Formula, Space group, Case, Theory, Remark, Result, observed
alpha-cesium perrhenate, -, -, GGA-PBEsol, -, lattice parameter a 5.907 Å; unit-cell parameter c 14.65 Å; ρ 4.977 g/cm³; mean nearest-neighbor separation 1.968 Å, "CsReO4 (orthorhombic H0_4, Pnma): density 4.99 g/cm³"
rhombohedral In2PSb, R3m, -, GGA-PBEsol, -, formation energy from the elements -0.1 eV per atom, -
Al3InGaN5, R3m, -, SevenNet-l3i5 (machine-learned potential), -, formation energy from the elements -0.6 eV per atom, -
spinel zirconium(IV) nitride, -, -, GGA-PBE, -, calculated band gap 0.6 eV, "Zr3N4 (cubic Th3P4 type, I-43d): band gap 1.6 eV (direct; spectroscopy combined with theory, soft X-ray spectroscopy)"
tetragonal SeI2 (selenium diiodide), P42/mnm, -, PBE0, -, calculated band gap 2.3 eV, -
monoclinic MgTiO3 (magnesium titanate), C2/m, ε_biax = +1% in the (001) plane, rigid-ion Morse (force field), -, strain energy per atom 1.295 meV per atom; ⟨σ∥⟩ (tension positive) 1.875 GPa, -
TaTiN2, P-6, -1.5% biaxial strain in the (0001) plane, MACE-MPA-0 (machine-learned potential), -, strain energy per atom 8.546 meV per atom; ⟨σ∥⟩ (tension positive) -8.686 GPa, -
trigonal GaInSb2, P3m1, -, RPBE, without LO-TO splitting, highest-frequency Γ mode without LO–TO splitting 190 cm^-1, -
LiAlTi2O6, P4/mmm, -, LDA, -, mean atomic volume 11 A^3/atom, -
orthorhombic SnGe3O8, Immm, under uniaxial strain of +0.8% in the [010] direction, GGA-PBEsol, -, electron band mass 0.20 m_e, -
hexagonal Sc2CuO3S, P-6m2, -, PET-OMat-S (machine-learned potential), -, mean atomic volume 15 A^3/atom, -
YScGa4N6, Cm, "+1.6% biaxial strain in the (100) plane, other dimensions held", LDA, -, orientationally averaged effective hole mass (harmonic average) 1.405 m_e, -